DFT results

Q: What does PET-OMat corrected by r²SCAN, by classical dynamics give for Bi₄Sm₂O₉ [P2] (element: O, temperature: 800, vacancies: 2)?
A: The log₁₀ of the oxygen self-diffusion coefficient (or its upper limit) from molecular dynamics with a DFT-corrected interatomic potential at 800 K with 2% of O sites vacant is -6.26 cm²/s, the log10 partial ionic conductivity of oxygen at 800 K with 2% of O sites unoccupied (DFT-corrected force-field MD, value or upper bound) is -0.73 S/cm and the Arrhenius activation energy of oxygen diffusivity with 2% of oxygen sites unoccupied from MD simulations using a DFT-corrected machine-learning potential is 0.45 eV.